First-principles data

rutile SnO2, Ga dopant on a Sn site (GaSn), charge 0, spin 1/2, about C2v symmetry, nucleus: Sn with 6 O at 2.05 to 2.09 Å, 3.72 Å from the atom with the most spin, mean of 2 alike / HSE06 (remark: the isotropic part lacks core polarization) / smallest-magnitude principal value of the ¹¹⁹Sn hyperfine tensor 14.8 MHz / ¹¹⁹Sn HFC tensor principal value (second largest in magnitude) 16.0 MHz / largest-magnitude principal value of the ¹¹⁹Sn hyperfine tensor 16.2 MHz
Si, defect pair of substitutional Zn and substitutional Sn (ZnSi–SnSi), charge -1, spin 1/2, about C3v symmetry, nucleus: Sn with 3 Si at 2.53 to 2.54 Å and 1 Zn at 2.66 Å, part of the defect and with the most spin / HSE06 (remark: the isotropic part lacks core polarization) / smallest-magnitude principal value of the ¹¹⁹Sn hyperfine tensor -1158 MHz / ¹¹⁹Sn HFC tensor principal value (second largest in magnitude) -1158 MHz / largest-magnitude principal value of the ¹¹⁹Sn hyperfine tensor -2129 MHz